First-principles data

With ωB97M-V//ωB97X-D3(BJ), we obtain for gaseous TaClBr4 (name: tetrabromochlorotantalum) a change in the cation's energy on relaxing from the neutral's geometry (the cation is rearranged) of -0.97 eV and a change in the anion's energy on relaxing from the neutral's geometry of -0.32 eV.

With B2GP-PLYP-D3(BJ)//ωB97X-D3(BJ), we obtain for gaseous P(CF3)2 (name: bis(trifluoromethyl)phosphorus) (remark: not checked against measurements) a vertical ionization energy of 10.76 eV, an adiabatic ionization energy (the cation is rearranged) of 8.56 eV, a vertical electron affinity of 2.48 eV, an adiabatic electron affinity of 2.75 eV and an anion vertical detachment energy of 2.99 eV.

Calculations on an O atom (bonded to 3 In; 3.25 Å from the defect) at an O vacancy (charge +2; the missing O was bonded to 2 In and 2 Ga; nearest metals In at 2.2 Å, Ga at 2.4 Å, In at 2.5 Å, Ga at 2.6 Å and Ga at 3.4 Å) in amorphous In-Ga oxide (In:Ga = 3:1) with DFT (r2SCAN) (remark: such values missed their lab check; a learned potential made the glass; includes a lasting rearrangement of the glass) yield a quadrupole coupling C_Q of ¹⁷O of 3.91 MHz and a field-gradient asymmetry η of 0.64.

With HSE06 on r2SCAN geometries, we obtain for an In atom (bonded to 6 O; to 5 O without the defect; 2.91 Å from the defect) at interstitial H (charge -1; as a hydroxyl; nearest metals Zn at 2.1 Å, Ga at 2.4 Å, In at 2.5 Å, Zn at 2.6 Å and Zn at 2.7 Å) in amorphous InGaZnO4 (remark: such values missed their lab check, which had only other elements; a learned potential made the glass; metals trap two of the electrons, and in HSE06 such forms are almost never as stable as charge +1; includes a lasting rearrangement of the glass) a quadrupole coupling C_Q of ¹¹⁵In of 203 MHz.

With ωB97M-V//ωB97X-D3(BJ), we obtain for neutral loss of OH on electron ionization of gaseous AsO(OH) (products: AsO⁺ + OH + 2 e⁻) (remark: not checked against measurements) a thermochemical threshold energy at 0 K of 12.27 eV.

Calculations on a Ga atom (bonded to 5 O at 1.83 to 2.05 Å) in amorphous In-Ga-Zn oxide (In:Ga:Zn = 1:3:6) (defect-free, quenched sample 4) with HSE06 on r2SCAN geometries (remark: such values missed their lab check; a learned potential made the glass; the sign means little, as η is near 1) yield a quadrupole coupling C_Q of ⁷¹Ga of 17.1 MHz.

Calculations on an interstitial N2 molecule in amorphous In-Ga-Zn oxide (In:Ga:Zn = 1:2:1) (mean over sites beside voids, Fermi level at the conduction band minimum, against N2 gas) with HSE06 (relaxed in HSE06) (remark: a learned potential made the glass; not checked against measurements; without dispersion) yield a formation energy (charge 0) of 1.08 eV.

Calculations on COOH(a) → CO2(a) + H(a) on the Ir(111) facet with rev-vdW-DF2 yield a O-H distance in the transition state (breaking bond) of 1.41 Å, a magnitude of the transition state's imaginary frequency (rigid slab) of 1262 cm-1, a net Bader charge on the adsorbate in the transition state of -0.38 e and a zero-point correction to the forward barrier of -0.21 eV.

With transition-state theory on RPBE//r2SCAN+rVV10, we obtain for the etch step (*O)2(*SiH)SiF + HF(g) → (*O)(*SiH)SiF2 + *OH (HF breaking the Si-O back bond; O inserted in two of its back bonds) on Si(100)-(2×1), with one H on each dimer atom (1.18 nm² cell) (remark: r2SCAN+rVV10 missed its lab check on barriers) a log10 of the rate of crossing the barrier in s⁻¹ (from the gas at 1 Torr, per free site, 25 °C) of -12.1, a log10 of the rate of crossing the barrier in s⁻¹ (from the gas at 1 Torr, per free site, 250 °C) of -5.9 and a log10 of the rate of crossing the barrier in s⁻¹ (from the gas at 1 Torr, per free site, 600 °C) of -2.4.

With ωB97M-V//ωB97X-D3(BJ), we obtain for electron-impact cracking of MnCl3 gas to MnCl2⁺ + Cl + 2e⁻ (remark: not checked against measurements) a thermochemical threshold energy at 0 K of 12.36 eV.

With r2SCAN on HSE06 geometries, we obtain for an aluminum–carbon defect pair (Al_Si–C_N) in β-silicon nitride (charge +1, spin 1/2, on the N site with 3 Si at a mean 1.73 Å, about C1 symmetry, nucleus: N with 2 Si at 1.71 Å and 1 Al at 1.79 Å, 3.07 Å from the atom with the most spin) a quadrupole coupling eQVzz/h of ¹⁴N of -1.53 MHz and a net spin on the atom (in its Voronoi cell) of 0.059 electrons.

With PBEsol ΔSCF on r2SCAN+rVV10 geometries, we obtain for an N atom (bonded to 3 C, and to Ti of the surface) of intact adsorbed NEt3 on bare TiN(100) (coverage 0.86 per nm²) (remark: its lab check passed, but had no case like this; the hole is probably overscreened in this small cell) a core-level N 1s binding energy (from the Fermi level, calibrated to one measured line) of 400.97 eV and a core-level N 1s binding-energy shift (relative to the substrate's own line) of 3.54 eV.

Calculations on the isolated neutral Sr–La diatomic system (lowest electronic state found, relative to the separate atoms) with scalar-relativistic ωB97M-V (remark: not checked against measurements) yield an interaction energy (0.35 Å apart) of 8261.1 eV, an interaction energy (0.4 Å apart) of 5650.2 eV, an interaction energy (0.45 Å apart) of 4040.5 eV, an interaction energy (0.5 Å apart) of 2994.8 eV, an interaction energy (0.6 Å apart) of 1729.2 eV and an interaction energy (0.7 Å apart) of 1013.8 eV.

Calculations on the reaction In* + 3 F* + 2 HBr(g) → In vacancy + InFBr2(g) + 2 HF(g) at a top In atom (originally bonded to 6 F) on InF3(01-12) (1.17 nm² cell) with r2SCAN+rVV10 (remark: this method missed its lab check on which materials etch) yield an overall reaction energy per atom removed of 3.36 eV.

Calculations on an O atom (neighbours Zn at 1.93 Å (which has 4 O), In at 2.03 Å (6 O), In at 2.25 Å (6 O)) in amorphous indium gallium zinc oxide with an atomic ratio of In:Ga:Zn = 5:1:6 (defect-free, quenched sample 4, 1 eV broadening, energy scale calibrated to ZnO's measured peak) with LAK with a full core hole on r2SCAN geometries (remark: not checked against measurements; a learned potential made the glass) yield a peak cross-section of the O K-edge absorption (1st of 2 peaks) of 0.90 Mb and a peak cross-section of the O K-edge absorption (2nd of 2 peaks) of 0.74 Mb.

Calculations on F/Mo(100) with 30.3 F atoms nm⁻² adsorbed on the originally clean surface (0.79 nm² cell) with r2SCAN+rVV10 (remark: a rebuilt layer, which a real surface needn't reach; from a provisional projection; its electronic state is in doubt; r2SCAN+rVV10's magnetism here may be an artefact) yield a mean F-Mo ICOHP (added F bonded to 2 Mo) of -3.01 eV and a mean F-Mo bond order ICOBI (added F bonded to 2 Mo) of 0.34.